Compound  Space group  System  Functional  Remark  Energy of formation [eV]
Ti₂Ta₂Co  I4/mmm, no. 139  neutral Ta-on-Co antisite defect, 25-atom simulation cell, with respect to the elemental phases  SOGGA  doubtful: it includes the strain energy of another functional's geometry  0.99
YbAgO₂  R3̄m, no. 166  neutral H interstitial, 28-atom simulation cell, with respect to the elemental phases  r²SCAN  doubtful  -0.59
Ag5Al7  Pm  neutral Ag vacancy (site 3 of 4), 24-atom cell, Al-rich  MS-B86bl  doubtful: it includes the strain energy of another functional's geometry  0.56
BaMgPdZn  R3m, no. 160  neutral Pd interstitial, 32-atom simulation cell, with respect to the elemental phases  GGA-PBEsol  -  -0.19
ZrPd₅Ag₂  I4/mmm, no. 139  neutral Pd-on-Ag antisite defect, 32-atom simulation cell, with respect to the elemental phases  PET-OMAD-S (machine-learned potential)  -  -0.02
TiCo₂B₄  Immm, no. 71  neutral missing B atom (3-fold site), 35-atom simulation cell, with respect to the elemental phases  r²SCAN  -  2.50
Sr₂PtAuN  P4/mmm, no. 123  neutral missing Au atom, 30-atom simulation cell, with respect to the elemental phases  vdW-DF3-opt1  doubtful: it includes the strain energy of another functional's geometry  1.35
MgCd₅Te₆  P4̄m2, no. 115  neutral Mg-on-Cd antisite defect (site 1 of 3), 24-atom simulation cell, with respect to the elemental phases  DFT-LDA  -  -0.89
BaPt₂CuGa₄  R3̄m, no. 166  neutral O interstitial, 32-atom simulation cell, with respect to the elemental phases  HSE  doubtful: it includes the strain energy of another functional's geometry  -3.44
Zn₃Al₂Te₆  R3, no. 146  neutral Al-on-Zn antisite defect, 33-atom simulation cell, with respect to the elemental phases  r²SCAN  -  1.37
Ti₂Pt₂SSe₇  P3m1, no. 156  neutral S-on-Se antisite defect (site 2 of 7), 36-atom simulation cell, with respect to the elemental phases  rVV10  -  -0.43
InSn₃Se₄  P4/mmm, no. 123  neutral missing Se atom (next to 6 Sn), 32-atom simulation cell, with respect to the elemental phases  r2SCAN+SOC  doubtful: it includes the strain energy of another functional's geometry  2.13
Zn₅Se₂Te₃  Imm2, no. 44  neutral missing Zn atom (next to 3 Se and 1 Te), 30-atom simulation cell, with respect to the elemental phases  r2SCAN+SOC  doubtful: it includes the strain energy of another functional's geometry  2.76
AgSn₂GeAs₄  I4̄2m, no. 121  neutral missing Ag atom, 32-atom simulation cell, with respect to the elemental phases  HSE  doubtful: it includes the strain energy of another functional's geometry  -0.11
YScAlN₃  P3m1, no. 156  neutral missing Sc atom (site 1 of 2), 48-atom simulation cell, with respect to the elemental phases  r²SCAN  -  9.85
Au₄GeBi₂  P2₁/m, no. 11  neutral missing Bi atom (next to 6 Au and 1 Ge), 28-atom simulation cell, with respect to the elemental phases  SevenNet-l3i5 (machine-learned potential)  -  0.52
InGaF₆  P3̄1c, no. 163  neutral O interstitial, 48-atom simulation cell, with respect to the elemental phases  r²SCAN  -  2.84
TiMoS₂Se₂  P3m1, no. 156  neutral missing Mo atom, 24-atom simulation cell, with respect to the elemental phases  rVV10  doubtful: the cell, or its vacuum, may be too small for this result  4.73
CdHgSeTe  R3m, no. 160  neutral missing Cd atom, 28-atom simulation cell, with respect to the elemental phases  r2SCAN+rVV10  doubtful: it includes the strain energy of another functional's geometry  2.79
TaNbP₂  C2, no. 5  neutral missing Ta atom (site 2 of 2), 36-atom simulation cell, with respect to the elemental phases  GAM  doubtful: it includes the strain energy of another functional's geometry  4.77
HgZn2Te3  Pm  neutral Zn vacancy (site 3 of 4), 24-atom cell, from the pure elements  DFT-LDA  -  1.80
Li₂CrO₂F  P3̄m1, no. 164  neutral missing F atom, 24-atom simulation cell, with respect to the elemental phases  r²SCAN  not the ground state; doubtful: the cell isn't fully relaxed  7.30
Ru₂RhAl₃  P4/mmm, no. 123  neutral missing Al atom (next to 4 Rh and 4 Ru), 24-atom simulation cell, with respect to the elemental phases  HSE  doubtful: it includes the strain energy of another functional's geometry  5.28
LaZnAl  Imm2, no. 44  neutral missing La atom (site 1 of 2), 24-atom simulation cell, with respect to the elemental phases  r²SCAN  -  2.65
Ir₂Cu₃Al₃  P3m1, no. 156  neutral missing Al atom (6-fold site), 32-atom simulation cell, with respect to the elemental phases  GGA-PBEsol  -  2.18
Sc₅ZrP₆  C2/m, no. 12  neutral missing P atom (site 2 of 2), 36-atom simulation cell, with respect to the elemental phases  GGA-PBEsol  -  3.16
Ni₃Cu₃S₈  R3̄m, no. 166  neutral missing Ni atom, 28-atom simulation cell, with respect to the elemental phases  DFT-LDA  doubtful: it includes the strain energy of another functional's geometry  3.08
Fe₇B₃  P6₃mc, no. 186  neutral C interstitial, 40-atom supercell, Fe-rich conditions  GGA-PBEsol  -  0.61
Hf₃ZrRu₄  Pmmm, no. 47  neutral missing Hf atom (site 1 of 2), 32-atom simulation cell, with respect to the elemental phases  r2SCAN+D3(BJ)  -  4.46
Sc₂TeS  R3m, no. 160  neutral missing Te atom, 28-atom simulation cell, with respect to the elemental phases  GGA-PBEsol  -  3.44
BaAl₂S₂Se₂  Cccm, no. 66  neutral Li interstitial, 42-atom simulation cell, with respect to the elemental phases  GGA-PBEsol  -  0.73
Ru₂CoAl₃  P4/mmm, no. 123  neutral missing Ru atom, 24-atom simulation cell, with respect to the elemental phases  r²SCAN  -  1.48